We ran r²SCAN on CdZnCr4S8 (space group F-43m, No. 216) and found that its mass density is 4.08 g/cm³, its energy above the lowest-energy combination of other phases is 8 meV atom⁻¹ and its cohesive energy (E_coh) is 3.90 eV/atom.